Within HSE06, Cl on O's site next to F on O's site in monoclinic ZrO2 (P21/c) (charge -1, spin 1/2, on the O site with 3 Zr at a mean 2.09 Å and the O site with 3 Zr at a mean 2.09 Å, about C1 symmetry, nucleus: Zr with 5 O at 2.11 to 2.27 Å, 1 F at 2.35 Å and 1 Cl at 2.41 Å, 4.52 Å from the atom with the most spin) (remark: not checked against measurements; this charge is never the stable one) is found to have a quadrupolar coupling constant of ⁹¹Zr of -42.6 MHz and an electric field gradient asymmetry parameter of 0.50.